Simulation summary

Crystal; Space group; Case; Method; Remark; Surface energy [J/m2]
(100)-oriented tetragonal Ti3Sn surface; I4/mmm; 4.0 Å slab; optPBE-vdW; doubtful: it includes the strain energy of another functional's geometry; 1.62
(11-20)-oriented rhombohedral HgSnBi2 surface; R-3m; 6.6 Å slab; r²SCAN; -; 0.39
(001)-oriented orthorhombic TaNb5Mo6 surface; Immm; 13.5 Å slab; MACE-MPA-0 (machine-learned potential); -; 2.55
CuGeAsSe; R3m; (11-20) surface, 3.9 Å film; r²SCAN; -; 0.44
(110)-oriented cubic Y2CuGa surface; Fm-3m; 7.4 Å slab; r2SCAN+SOC; -; 1.15
(101)-oriented tetragonal MgHf4In5 surface; P4/mmm; 6.1 Å slab; HISS; doubtful: it includes the strain energy of another functional's geometry; 1.54
IrSbS; Pca21; (010) surface, 6.0 Å film; HSE06; -; 1.60
(110)-oriented tetragonal Mg5HfAg4 surface; P4/mmm; 6.7 Å slab; HSE06; doubtful: it includes the strain energy of another functional's geometry; 0.99
(001)-oriented tetragonal LaPd4Ge2 surface; P42/mnm; 3.9 Å slab; WC; doubtful: it includes the strain energy of another functional's geometry; 1.53
(100)-oriented tetragonal Sr2TaO4 surface; I4/mmm; 4.0 Å slab; r²SCAN; -; 0.86
(010)-oriented orthorhombic SrAu2SiSe4 surface; I222; 15.4 Å slab; r²SCAN; -; 0.38
YRuSb2; P4/nmm; (101) surface, 11.8 Å film; HSE12s; doubtful: it includes the strain energy of another functional's geometry; 1.04
tetragonal Fe2B; I4/mcm; (101) surface, 4.8 Å film; MS2; doubtful: it includes the strain energy of another functional's geometry; 2.84
(010)-oriented orthorhombic Fe4Co surface; Fmmm; 5.9 Å slab; SevenNet-l3i5 (machine-learned potential); -; 2.63
(100)-oriented tetragonal BaMgBiF surface; P4/nmm; 7.0 Å slab; r²SCAN; -; 0.65
(001)-oriented orthorhombic Nb6Mo5Ge surface; Immm; 20.3 Å slab; HSE06; doubtful: it includes the strain energy of another functional's geometry; 3.10